Simulation summary

crystal; case; functional; remark; ΔE vs. polar phase (field of 2 V/nm) [meV per 5-atom cell]
an α-In2Se3-type monolayer of Ga2S3 at the transition state of uniform reversal with its dipole like the polar form's; the polar form is taken with its fourfold metal below and sixfold above, in an applied vertical field D/ε0, positive upward, atoms held fixed; PBEsol; not checked against measurements; 101.71
an α-In2Se3-type monolayer of In2Se3 at the transition state of uniform reversal with its dipole like the polar form's; the polar form is taken with its fourfold metal below and sixfold above, in an applied vertical field D/ε0, positive upward, atoms held fixed; r²SCAN+rVV10; not checked against measurements; 30.28